Relaxed structures from a DFT study of As on Ge's site next to Bi on Ge's site in Ge (Fd-3m)

They can include metastable forms and reference structures, such as a clean host or a free molecule. Learned potentials proposed many of the starting structures, and made any amorphous part.

A periodic cell (AsBiGe214), relaxed in HSE06:
216
Lattice="-16.9712 0.0001 0 -0.0001 16.9732 0 0 0 -16.9735" pbc="T T T"
Bi -1.887 9.428 -16.501
Ge -16.261 0.707 -16.266
Ge -10.589 0.725 -16.266
Ge -4.95 0.706 -16.266
Ge -13.427 3.531 -16.269
Ge -7.781 3.534 -16.265
Ge -2.122 3.531 -16.266
Ge -10.608 6.364 -16.266
Ge -13.424 9.197 -16.269
Ge -7.784 9.194 -16.266
Ge -10.607 12.026 -16.266
Ge -13.38 14.907 -16.262
Ge -7.784 14.86 -16.269
Ge -2.119 14.863 -16.269
Ge -16.263 6.339 -16.239
Ge -4.978 6.337 -16.247
Ge -4.975 12.023 -16.239
Ge -16.195 12.092 -16.22
Ge -12.018 2.119 -14.852
Ge -6.368 2.118 -14.852
Ge -0.706 2.119 -14.851
Ge -9.197 4.947 -14.852
Ge -9.195 10.609 -14.851
Ge -12.017 13.444 -14.852
Ge -14.843 16.27 -14.852
Ge -9.195 16.269 -14.852
Ge -14.837 4.932 -14.845
Ge -3.541 4.935 -14.847
Ge -0.693 7.715 -14.788
Ge -12.021 7.777 -14.85
Ge -6.379 7.774 -14.847
Ge -14.854 10.575 -14.839
Ge -3.6 10.622 -14.788
Ge -0.74 13.433 -14.839
Ge -6.383 13.45 -14.845
Ge -3.538 16.266 -14.85
Ge -13.437 0.711 -13.434
Ge -7.781 0.705 -13.436
Ge -2.121 0.706 -13.437
Ge -16.264 3.531 -13.433
Ge -10.609 3.534 -13.436
Ge -4.955 3.527 -13.432
Ge -2.141 6.337 -13.41
Ge -13.434 6.362 -13.435
Ge -7.788 6.36 -13.432
Ge -16.264 9.167 -13.412
Ge -10.608 9.194 -13.437
Ge -4.977 9.174 -13.41
Ge -13.442 12.024 -13.444
Ge -7.784 12.023 -13.433
Ge -2.148 12.023 -13.412
Ge -16.262 14.845 -13.444
Ge -10.603 14.85 -13.434
Ge -4.953 14.853 -13.435
Ge -14.848 2.122 -12.019
Ge -9.193 2.121 -12.022
Ge -3.536 2.118 -12.019
Ge -12.019 4.949 -12.022
Ge -6.366 4.949 -12.021
Ge -0.707 4.94 -12.013
Ge -14.837 7.773 -12.005
Ge -9.197 7.779 -12.019
Ge -3.541 7.774 -12.008
Ge -12.022 10.611 -12.027
Ge -6.374 10.609 -12.013
Ge -0.71 10.606 -12.021
Ge -14.852 13.435 -12.023
Ge -9.193 13.439 -12.019
Ge -3.542 13.45 -12.005
Ge -12.019 16.268 -12.026
Ge -6.365 16.268 -12.022
Ge -0.704 16.265 -12.027
Ge -16.262 0.706 -10.609
Ge -10.607 0.707 -10.608
Ge -4.951 0.705 -10.606
Ge -13.434 3.536 -10.608
Ge -7.78 3.535 -10.607
Ge -2.122 3.534 -10.606
Ge -16.264 6.361 -10.603
Ge -10.609 6.364 -10.606
Ge -4.955 6.36 -10.599
Ge -13.427 9.197 -10.603
Ge -7.781 9.193 -10.606
Ge -2.122 9.193 -10.603
Ge -16.265 12.021 -10.608
Ge -10.608 12.025 -10.609
Ge -4.954 12.023 -10.603
Ge -13.433 14.854 -10.614
Ge -7.779 14.853 -10.608
Ge -2.119 14.86 -10.603
Ge -12.02 2.122 -9.194
Ge -6.365 2.121 -9.194
Ge -0.704 2.129 -9.201
Ge -14.848 4.947 -9.194
Ge -3.536 4.947 -9.19
Ge -9.193 4.95 -9.194
Ge -12.018 7.78 -9.192
Ge -6.368 7.779 -9.19
Ge -0.706 7.778 -9.191
Ge -14.847 10.609 -9.194
Ge -9.185 10.611 -9.201
Ge -3.537 10.609 -9.191
Ge -12.021 13.441 -9.198
Ge -6.368 13.439 -9.194
Ge -0.706 13.439 -9.194
Ge -14.846 16.267 -9.198
Ge -9.193 16.267 -9.194
Ge -3.535 16.269 -9.192
Ge -13.434 0.708 -7.78
Ge -7.778 0.707 -7.78
Ge -2.122 0.725 -7.798
Ge -16.262 3.537 -7.779
Ge -10.607 3.536 -7.78
Ge -4.951 3.534 -7.778
Ge -13.437 6.362 -7.783
Ge -7.781 6.364 -7.778
Ge -2.122 6.364 -7.779
Ge -16.261 9.193 -7.78
Ge -10.589 9.193 -7.798
Ge -4.95 9.194 -7.779
Ge -13.432 12.027 -7.784
Ge -7.778 12.025 -7.779
Ge -2.122 12.025 -7.78
Ge -16.26 14.855 -7.784
Ge -10.606 14.853 -7.78
Ge -4.953 14.85 -7.783
Ge -14.846 2.125 -6.366
Ge -9.192 2.122 -6.366
Ge -3.535 2.119 -6.368
Ge -6.365 4.949 -6.367
Ge -12.019 4.954 -6.367
Ge -0.704 4.954 -6.364
Ge -14.843 7.779 -6.369
Ge -9.195 7.78 -6.368
Ge -3.538 7.777 -6.365
Ge -11.987 10.616 -6.399
Ge -6.36 10.611 -6.364
Ge -0.698 10.617 -6.369
Ge -14.849 13.438 -6.368
Ge -9.189 13.441 -6.366
Ge -3.536 13.444 -6.369
Ge -12.021 16.266 -6.365
Ge -6.361 16.268 -6.367
Ge -0.7 16.3 -6.399
Ge -16.259 0.712 -4.954
Ge -10.606 0.708 -4.952
Ge -13.433 3.542 -4.953
Ge -7.779 3.536 -4.952
Ge -2.118 3.531 -4.959
Ge -4.952 6.362 -4.952
Ge -13.38 9.189 -5.006
Ge -7.784 9.197 -4.959
Ge -2.119 9.197 -4.962
Ge -10.602 12.027 -4.954
Ge -13.435 14.852 -4.951
Ge -7.772 14.854 -4.953
Ge -2.126 14.907 -5.006
Ge -4.953 0.711 -4.949
Ge -16.262 6.372 -4.944
Ge -10.603 6.362 -4.949
Ge -16.26 12.027 -4.947
Ge -4.943 12.024 -4.944
Ge -14.788 10.588 -3.598
Ge -0.728 13.499 -3.598
Ge -12.021 2.125 -3.54
Ge -6.368 2.122 -3.538
Ge -0.706 2.121 -3.538
Ge -9.193 4.947 -3.538
Ge -3.542 4.932 -3.549
Ge -14.852 4.951 -3.534
Ge -12.017 7.779 -3.543
Ge -6.382 7.773 -3.549
Ge -0.74 7.766 -3.532
Ge -9.193 10.609 -3.538
Ge -3.549 10.575 -3.532
Ge -12.018 13.438 -3.537
Ge -6.364 13.435 -3.534
Ge -14.849 16.269 -3.537
Ge -9.189 16.267 -3.54
Ge -3.536 16.27 -3.543
Ge -16.194 9.147 -2.191
Ge -2.168 12.092 -2.191
Ge -13.432 0.712 -2.126
Ge -7.777 0.706 -2.124
Ge -2.122 0.707 -2.125
Ge -16.265 3.536 -2.12
Ge -10.608 3.537 -2.124
Ge -4.954 3.531 -2.122
Ge -2.148 6.339 -2.122
Ge -13.442 6.372 -2.123
Ge -7.784 6.361 -2.122
Ge -10.607 9.193 -2.125
Ge -4.975 9.167 -2.122
Ge -13.439 12.027 -2.126
Ge -7.779 12.021 -2.12
Ge -16.26 14.848 -2.126
Ge -4.943 14.845 -2.123
Ge -10.602 14.855 -2.126
As -16.936 11.351 -1.45
Ge -14.847 2.122 -0.708
Ge -9.185 2.129 -0.71
Ge -3.537 2.119 -0.708
Ge -6.374 4.94 -0.708
Ge -0.71 4.949 -0.705
Ge -12.022 4.954 -0.71
Ge -3.6 7.715 -0.721
Ge -14.854 7.766 -0.674
Ge -9.195 7.778 -0.708
Ge -12.018 10.617 -0.716
Ge -6.366 10.606 -0.705
Ge -9.193 13.439 -0.708
Ge -3.549 13.433 -0.674
Ge -14.788 13.499 -0.687
Ge -11.987 16.3 -0.715
Ge -6.36 16.265 -0.71
Ge -0.698 16.27 -0.716

A periodic cell (AsBiGe214, charge +1, net moment 1 μB), relaxed in HSE06:
216
Lattice="-16.9712 0.0001 0 -0.0001 16.9732 0 0 0 -16.9735" pbc="T T T"
Ge -16.262 0.712 -16.265
Ge -10.608 0.706 -16.265
Ge -4.954 0.712 -16.266
Ge -13.429 3.53 -16.264
Ge -7.776 3.538 -16.265
Ge -2.123 3.534 -16.263
Ge -16.255 6.34 -16.258
Ge -10.6 6.359 -16.264
Ge -4.945 6.371 -16.263
Ge -13.41 9.186 -16.258
Ge -7.782 9.193 -16.265
Ge -10.604 12.025 -16.263
Ge -13.441 14.848 -16.263
Ge -7.782 14.856 -16.266
Ge -2.125 9.103 -16.176
Ge -16.173 12.028 -16.175
Ge -4.991 12.024 -16.241
Ge -2.122 14.893 -16.241
Ge -6.366 2.124 -14.851
Ge -3.535 4.949 -14.85
Ge -6.365 7.781 -14.853
Ge -12.019 13.437 -14.85
Ge -14.851 16.268 -14.853
Ge -9.194 16.269 -14.851
Ge -12.018 2.118 -14.849
Ge -0.706 2.123 -14.849
Ge -14.839 4.936 -14.841
Ge -9.188 4.948 -14.849
Ge -0.675 7.725 -14.797
Ge -12.007 7.769 -14.842
Ge -14.794 10.577 -14.797
Ge -9.194 10.608 -14.849
Ge -3.529 10.629 -14.849
Ge -6.388 13.443 -14.828
Ge -0.727 13.431 -14.848
Ge -3.542 16.29 -14.828
Ge -13.434 0.706 -13.436
Ge -7.78 0.71 -13.439
Ge -2.12 0.722 -13.424
Ge -16.261 3.53 -13.432
Ge -10.605 3.535 -13.437
Ge -4.953 3.538 -13.438
Ge -2.125 6.336 -13.409
Ge -13.431 6.361 -13.433
Ge -7.776 6.364 -13.436
Ge -16.255 9.186 -13.413
Ge -10.6 9.191 -13.432
Ge -4.945 9.191 -13.443
Ge -13.406 12.027 -13.409
Ge -7.793 12.022 -13.424
Ge -2.121 12.023 -13.417
Ge -16.26 14.848 -13.443
Ge -10.608 14.855 -13.438
Ge -4.954 14.856 -13.433
Ge -14.847 2.118 -12.021
Ge -9.193 2.122 -12.023
Ge -3.538 2.13 -12.019
Ge -12.018 4.948 -12.02
Ge -0.7 4.936 -12.008
Ge -6.364 4.951 -12.023
Ge -14.839 7.769 -12.009
Ge -9.188 7.777 -12.021
Ge -3.535 7.778 -12.021
Ge -12.006 10.602 -12.008
Ge -6.362 10.609 -12.026
Ge -0.704 10.605 -12.012
Ge -14.848 13.437 -12.021
Ge -9.201 13.44 -12.019
Ge -3.542 13.444 -12.016
Ge -12.021 16.267 -12.023
Ge -6.369 16.271 -12.023
Ge -0.708 16.265 -12.026
Ge -16.263 0.706 -10.611
Ge -10.608 0.709 -10.61
Ge -4.954 0.713 -10.613
Ge -13.434 3.535 -10.607
Ge -7.78 3.538 -10.61
Ge -2.123 3.535 -10.607
Ge -16.261 6.359 -10.602
Ge -10.605 6.364 -10.607
Ge -4.953 6.366 -10.61
Ge -13.429 9.191 -10.602
Ge -7.776 9.193 -10.611
Ge -2.123 9.19 -10.606
Ge -16.26 12.025 -10.606
Ge -10.605 12.025 -10.607
Ge -4.954 12.024 -10.609
Ge -13.436 14.855 -10.61
Ge -7.783 14.856 -10.613
Ge -2.122 14.856 -10.609
Ge -12.021 2.122 -9.194
Ge -6.367 2.124 -9.196
Ge -0.704 2.131 -9.204
Ge -14.847 4.948 -9.19
Ge -3.538 4.947 -9.203
Ge -9.193 4.951 -9.194
Ge -12.019 7.777 -9.19
Ge -6.366 7.779 -9.196
Ge -0.706 7.776 -9.195
Ge -14.846 10.608 -9.195
Ge -9.202 10.606 -9.204
Ge -3.54 10.607 -9.198
Ge -12.017 13.44 -9.202
Ge -6.372 13.44 -9.202
Ge -0.705 13.442 -9.198
Ge -14.848 16.269 -9.196
Ge -9.194 16.269 -9.196
Ge -3.538 16.274 -9.202
Ge -13.437 0.71 -7.782
Ge -7.782 0.711 -7.783
Ge -2.126 0.73 -7.802
Ge -16.263 3.538 -7.778
Ge -10.608 3.538 -7.781
Ge -4.954 3.541 -7.785
Ge -13.434 6.364 -7.778
Ge -7.78 6.367 -7.782
Ge -2.12 6.352 -7.794
Ge -16.262 9.193 -7.784
Ge -10.609 9.193 -7.778
Ge -4.954 9.194 -7.784
Ge -13.422 12.022 -7.794
Ge -7.801 12.028 -7.803
Ge -2.124 12.026 -7.793
Ge -16.264 14.856 -7.784
Ge -10.611 14.856 -7.785
Ge -4.959 14.861 -7.793
Ge -14.848 2.124 -6.368
Ge -9.194 2.124 -6.368
Ge -3.538 2.13 -6.373
Ge -12.021 4.951 -6.366
Ge -6.369 4.951 -6.37
Ge -0.708 4.954 -6.364
Ge -14.851 7.781 -6.367
Ge -9.194 7.779 -6.368
Ge -3.542 7.756 -6.389
Ge -12.024 10.609 -6.364
Ge -6.399 10.608 -6.4
Ge -0.711 10.613 -6.38
Ge -14.826 13.444 -6.389
Ge -9.2 13.44 -6.373
Ge -3.54 13.443 -6.389
Ge -12.021 16.271 -6.37
Ge -6.368 16.271 -6.37
Ge -0.707 16.301 -6.4
Ge -16.263 0.712 -4.955
Ge -10.611 0.713 -4.955
Ge -4.958 0.72 -4.96
Ge -13.436 3.538 -4.954
Ge -7.783 3.541 -4.955
Ge -2.122 3.536 -4.955
Ge -10.608 6.366 -4.954
Ge -4.953 6.361 -4.955
Ge -7.782 9.194 -4.955
Ge -2.122 9.168 -4.992
Ge -16.238 12.024 -4.992
Ge -10.607 12.024 -4.955
Ge -5.008 12.05 -5.009
Ge -13.431 14.856 -4.955
Ge -7.791 14.861 -4.96
Ge -2.148 14.91 -5.009
Ge -16.26 6.371 -4.947
Ge -13.441 9.191 -4.947
Ge -3.69 10.499 -3.692
Ge -0.598 13.591 -3.69
Ge -12.017 2.13 -3.539
Ge -6.372 2.129 -3.539
Ge -0.705 2.126 -3.541
Ge -14.847 4.949 -3.536
Ge -9.201 4.947 -3.539
Ge -3.542 4.944 -3.543
Ge -12.019 7.778 -3.536
Ge -6.388 7.756 -3.542
Ge -0.727 7.776 -3.53
Ge -14.846 10.629 -3.53
Ge -9.197 10.607 -3.541
Ge -12.014 13.444 -3.543
Ge -6.387 13.443 -3.541
Ge -14.826 16.29 -3.542
Ge -9.2 16.274 -3.539
Ge -3.54 16.29 -3.542
Ge -13.422 0.722 -2.121
Ge -7.801 0.73 -2.127
Ge -2.124 0.721 -2.125
Ge -16.26 3.534 -2.124
Ge -10.605 3.535 -2.124
Ge -4.954 3.536 -2.123
Ge -13.406 6.337 -2.125
Ge -2.121 6.345 -2.122
Ge -7.792 6.352 -2.121
Ge -16.173 9.103 -2.127
Ge -10.604 9.19 -2.124
Ge -4.991 9.169 -2.123
Ge -13.415 12.023 -2.122
Ge -7.792 12.026 -2.125
Bi -2.118 12.018 -2.117
Ge -16.238 14.893 -2.123
Ge -10.607 14.856 -2.123
Ge -5.008 14.91 -2.149
Ge -14.846 2.123 -0.707
Ge -9.202 2.132 -0.705
Ge -3.54 2.126 -0.706
Ge -12.006 4.936 -0.701
Ge -0.703 4.94 -0.704
Ge -6.362 4.954 -0.708
Ge -14.794 7.725 -0.676
Ge -9.194 7.776 -0.707
Ge -3.529 7.776 -0.728
Ge -12.01 10.605 -0.704
Ge -6.378 10.613 -0.712
Ge -14.846 13.431 -0.728
Ge -9.197 13.442 -0.706
Ge -12.024 16.265 -0.708
Ge -6.399 16.301 -0.707
Ge -0.711 16.281 -0.712
Ge -3.691 13.593 -0.598
As -0.498 10.401 -0.5

A periodic cell (AsBiGe214, charge +2), relaxed in HSE06:
216
Lattice="-16.9712 0.0001 0 -0.0001 16.9732 0 0 0 -16.9735" pbc="T T T"
Ge -16.257 0.716 -16.259
Ge -10.608 0.708 -16.262
Ge -4.953 0.716 -16.262
Ge -13.431 3.534 -16.263
Ge -7.779 3.537 -16.262
Ge -2.122 3.532 -16.261
Ge -16.259 6.343 -16.262
Ge -10.605 6.361 -16.263
Ge -4.952 6.36 -16.255
Ge -13.414 9.189 -16.262
Ge -7.787 9.187 -16.259
Ge -10.603 12.023 -16.261
Ge -13.431 14.854 -16.255
Ge -7.787 14.855 -16.262
Ge -2.155 9.132 -16.204
Ge -5.008 12.003 -16.218
Ge -16.202 12.056 -16.204
Ge -2.102 14.909 -16.218
Ge -12.019 2.121 -14.849
Ge -6.368 2.125 -14.846
Ge -0.705 2.124 -14.846
Ge -14.841 4.942 -14.843
Ge -9.192 4.948 -14.849
Ge -3.536 4.944 -14.848
Ge -0.678 7.75 -14.822
Ge -12.012 7.77 -14.843
Ge -6.368 7.777 -14.849
Ge -14.82 10.579 -14.822
Ge -9.195 10.607 -14.846
Ge -3.538 10.626 -14.829
Ge -12.015 13.437 -14.848
Ge -6.396 13.448 -14.818
Ge -0.725 13.439 -14.829
Ge -14.847 16.27 -14.849
Ge -9.196 16.27 -14.846
Ge -3.547 16.298 -14.818
Ge -13.432 0.709 -13.434
Ge -7.78 0.709 -13.434
Ge -2.117 0.724 -13.419
Ge -16.261 3.534 -13.433
Ge -10.606 3.535 -13.435
Ge -4.953 3.535 -13.433
Ge -13.431 6.361 -13.433
Ge -7.78 6.361 -13.434
Ge -2.129 6.353 -13.426
Ge -16.259 9.189 -13.416
Ge -10.605 9.191 -13.433
Ge -4.952 9.183 -13.432
Ge -13.424 12.03 -13.426
Ge -7.795 12.019 -13.419
Ge -2.122 12.023 -13.41
Ge -16.253 14.854 -13.432
Ge -10.606 14.855 -13.433
Ge -4.954 14.856 -13.426
Ge -14.846 2.121 -12.021
Ge -9.193 2.122 -12.021
Ge -3.539 2.129 -12.014
Ge -12.018 4.947 -12.02
Ge -6.367 4.949 -12.021
Ge -0.702 4.947 -12.019
Ge -14.841 7.77 -12.014
Ge -9.192 7.776 -12.021
Ge -3.536 7.775 -12.017
Ge -12.017 10.603 -12.019
Ge -6.365 10.608 -12.021
Ge -0.703 10.605 -12.009
Ge -14.846 13.437 -12.017
Ge -9.2 13.44 -12.014
Ge -3.543 13.444 -12.011
Ge -12.02 16.268 -12.021
Ge -6.369 16.271 -12.017
Ge -0.707 16.267 -12.021
Ge -16.26 0.708 -10.609
Ge -10.606 0.708 -10.607
Ge -4.952 0.71 -10.606
Ge -13.433 3.535 -10.607
Ge -7.779 3.535 -10.607
Ge -2.121 3.537 -10.61
Ge -16.261 6.361 -10.606
Ge -10.606 6.362 -10.607
Ge -4.953 6.36 -10.608
Ge -13.431 9.191 -10.606
Ge -7.779 9.19 -10.609
Ge -2.122 9.188 -10.605
Ge -16.259 12.023 -10.605
Ge -10.608 12.022 -10.61
Ge -4.954 12.022 -10.606
Ge -13.431 14.855 -10.608
Ge -7.781 14.854 -10.606
Ge -2.121 14.856 -10.606
Ge -12.019 2.122 -9.194
Ge -6.366 2.121 -9.194
Ge -0.703 2.128 -9.2
Ge -14.846 4.948 -9.194
Ge -9.193 4.948 -9.194
Ge -3.539 4.942 -9.201
Ge -12.019 7.776 -9.194
Ge -6.368 7.774 -9.197
Ge -0.705 7.774 -9.197
Ge -14.844 10.607 -9.197
Ge -9.199 10.604 -9.2
Ge -3.54 10.604 -9.199
Ge -12.012 13.44 -9.201
Ge -6.368 13.438 -9.196
Ge -0.703 13.441 -9.199
Ge -14.844 16.27 -9.197
Ge -9.192 16.268 -9.194
Ge -3.536 16.27 -9.196
Ge -13.432 0.709 -7.781
Ge -7.78 0.709 -7.781
Ge -2.124 0.721 -7.793
Ge -16.26 3.537 -7.78
Ge -10.606 3.535 -7.781
Ge -4.952 3.534 -7.782
Ge -2.117 6.347 -7.797
Ge -13.432 6.361 -7.782
Ge -7.78 6.362 -7.781
Ge -16.257 9.187 -7.788
Ge -10.608 9.19 -7.78
Ge -4.953 9.189 -7.788
Ge -13.417 12.019 -7.797
Ge -7.792 12.025 -7.793
Ge -2.122 12.023 -7.797
Ge -16.26 14.855 -7.788
Ge -10.605 14.854 -7.782
Ge -4.955 14.857 -7.785
Ge -14.844 2.125 -6.369
Ge -9.192 2.121 -6.367
Ge -3.536 2.124 -6.369
Ge -12.019 4.949 -6.368
Ge -6.369 4.945 -6.37
Ge -0.707 4.949 -6.366
Ge -3.547 7.746 -6.397
Ge -14.847 7.777 -6.369
Ge -9.196 7.774 -6.369
Ge -12.019 10.608 -6.366
Ge -6.389 10.597 -6.39
Ge -0.708 10.609 -6.39
Ge -14.816 13.448 -6.397
Ge -9.195 13.438 -6.369
Ge -3.533 13.435 -6.384
Ge -12.015 16.271 -6.37
Ge -6.366 16.268 -6.367
Ge -0.696 16.29 -6.39
Ge -16.259 0.716 -4.954
Ge -10.605 0.71 -4.953
Ge -4.955 0.713 -4.956
Ge -13.431 3.535 -4.954
Ge -7.781 3.534 -4.953
Ge -2.121 3.534 -4.955
Ge -16.253 6.36 -4.953
Ge -10.606 6.36 -4.954
Ge -4.954 6.354 -4.955
Ge -2.102 9.145 -5.008
Ge -13.43 9.183 -4.953
Ge -7.787 9.189 -4.954
Ge -16.215 12.003 -5.008
Ge -10.605 12.022 -4.955
Ge -4.991 12.044 -4.992
Ge -13.425 14.856 -4.955
Ge -7.784 14.857 -4.956
Ge -2.143 14.893 -4.992
Ge -3.684 10.441 -3.684
Ge -0.539 13.585 -3.684
Ge -12.012 2.129 -3.539
Ge -6.368 2.124 -3.537
Ge -0.703 2.127 -3.54
Ge -14.846 4.944 -3.536
Ge -9.199 4.942 -3.539
Ge -3.543 4.939 -3.543
Ge -6.396 7.746 -3.547
Ge -12.015 7.775 -3.536
Ge -0.725 7.757 -3.538
Ge -14.827 10.626 -3.538
Ge -9.198 10.604 -3.54
Ge -12.009 13.444 -3.543
Ge -6.383 13.435 -3.534
Ge -14.816 16.298 -3.547
Ge -9.195 16.27 -3.537
Ge -3.533 16.285 -3.534
Ge -16.202 9.132 -2.155
Bi -2.166 12.068 -2.166
Ge -13.417 0.724 -2.118
Ge -7.792 0.721 -2.124
Ge -2.122 0.725 -2.122
Ge -16.258 3.533 -2.122
Ge -10.608 3.538 -2.121
Ge -4.954 3.534 -2.121
Ge -7.795 6.347 -2.118
Ge -2.122 6.337 -2.122
Ge -13.424 6.353 -2.129
Ge -5.008 9.145 -2.102
Ge -10.603 9.188 -2.122
Ge -13.408 12.023 -2.122
Ge -7.796 12.023 -2.122
Ge -16.216 14.909 -2.102
Ge -10.605 14.856 -2.121
Ge -4.992 14.893 -2.143
Ge -14.844 2.124 -0.706
Ge -9.199 2.128 -0.703
Ge -3.54 2.127 -0.703
Ge -12.017 4.947 -0.702
Ge -6.365 4.949 -0.707
Ge -0.703 4.937 -0.704
Ge -14.82 7.75 -0.678
Ge -9.195 7.774 -0.706
Ge -3.538 7.757 -0.725
Ge -12.007 10.605 -0.704
Ge -6.389 10.609 -0.708
Ge -14.827 13.439 -0.725
Ge -9.198 13.441 -0.703
Ge -12.019 16.267 -0.707
Ge -6.389 16.291 -0.696
Ge -0.708 16.291 -0.708
As -0.604 10.505 -0.604
Ge -3.684 13.585 -0.539
